Computed values

Y3LuCo4 in Cm
functional: GGA-PBEsol
polycrystalline longitudinal sound velocity: 4.094 km/s
vt (polycrystal): 2.110 km/s
elastic Debye temperature θD: 264.2 K

InLiPdZr in F-43m
functional: PET-OMAD-S (machine-learned potential)
polycrystalline longitudinal sound velocity: 4.702 km/s
vt (polycrystal): 2.509 km/s
elastic Debye temperature θD: 324.9 K

F6GaY in Fm-3m
functional: SevenNet-0 (machine-learned potential)
polycrystalline longitudinal sound velocity: 6.582 km/s
vt (polycrystal): 3.346 km/s
elastic Debye temperature θD: 432.0 K

AuFe4Nb in F-43m
functional: MACE-MPA-0 (machine-learned potential)
polycrystalline longitudinal sound velocity: 5.265 km/s
vt (polycrystal): 2.851 km/s
elastic Debye temperature θD: 398.6 K

AuRu2Sc3 in Cmmm
functional: GGA-PBEsol
polycrystalline longitudinal sound velocity: 5.196 km/s
vt (polycrystal): 2.778 km/s
elastic Debye temperature θD: 361.4 K

Ag2Au2Nb in Cm
functional: GGA-PBEsol
polycrystalline longitudinal sound velocity: 3.958 km/s
vt (polycrystal): 1.698 km/s
elastic Debye temperature θD: 222.8 K

Ir2Mg in Fd-3m
functional: MACE-MPA-0 (machine-learned potential)
polycrystalline longitudinal sound velocity: 4.271 km/s
vt (polycrystal): 2.042 km/s
elastic Debye temperature θD: 269.4 K

Mg2AuAs in Fm-3m
functional: optB88-vdW
polycrystalline longitudinal sound velocity: 3.937 km/s
vt (polycrystal): 2.009 km/s
elastic Debye temperature θD: 251.7 K

AuGaHf in F-43m
functional: PET-OMat-S (machine-learned potential)
polycrystalline longitudinal sound velocity: 3.967 km/s
vt (polycrystal): 2.026 km/s
elastic Debye temperature θD: 246.9 K

CsNa2S3SbSe in Cm
functional: GGA-PBEsol
polycrystalline longitudinal sound velocity: 3.004 km/s
vt (polycrystal): 1.582 km/s
elastic Debye temperature θD: 169.5 K

AgIn2Zn in Pm
functional: GGA-PBEsol
polycrystalline longitudinal sound velocity: 3.280 km/s
vt (polycrystal): 1.539 km/s
elastic Debye temperature θD: 189.2 K

Cu2Ru in Cmcm
functional: GGA-PBEsol
polycrystalline longitudinal sound velocity: 5.288 km/s
vt (polycrystal): 2.457 km/s
elastic Debye temperature θD: 357.5 K